First-principles data

SrH2CdO2Cl2 (P3m1) / GW (G0W0@HSE06) / theoretical band gap: 5.78 eV
ZrGa2 (P6/mmm), +4.5% shear strain between [0001] and [11-20] / DFT-HSE06 / theoretical band gap: 0.00 eV
Na2CdSnSe2S2 (C2) / DFT-HSE06 / theoretical band gap: 2.67 eV
KNaCa2I2Br4 (Amm2) / TPSSh / theoretical band gap: 4.46 eV
VPd (Pmma), +0.75% uniaxial strain along [100] / DFT-HSE06 / theoretical band gap: 0.00 eV
Ti5NbAl2C4 (P3m1) / DFT-HSE06 / theoretical band gap: 0.00 eV
In2Ga3Sb3As2 (R3m) / DFT-HSE06 / theoretical band gap: 0.00 eV
Hf3SSe2Te3 (P3m1), -4.5% biaxial (0001) strain at constant perpendicular cell length / rev-vdW-DF2 / theoretical band gap: 0.00 eV
SrHfPd2Al (I-4m2) / DFT-r2SCAN / theoretical band gap: 0.00 eV
SrSc2TiO6 (P-3m1), constrained to the SrSc2HfO6 lattice / PBEsol+DMFT / theoretical band gap: 2.64 eV
Hf4IrAu (P4/mmm) / DFT-r2SCAN / theoretical band gap: 0.00 eV
Mg4S3O5 (R3) / DFT-HSE06 / theoretical band gap: 3.61 eV
CaC2-type barium peroxide / DFT-HSE06 / theoretical band gap: 3.80 eV
Ta2Hf2Ru (I4/mmm) / PBEsol+DMFT / theoretical band gap: 0.00 eV
BaZnGa2Al (I-4m2), [001] axis strained uniaxially by -2% / DFT-HSE06 / theoretical band gap: 0.00 eV
NbPt (Amm2), [001] axis strained uniaxially by -0.5% / DFT-PBEsol / theoretical band gap: 0.00 eV; vs observed: unstrained NbPt (phase not stated): band gap 0 eV (a metal, no gap)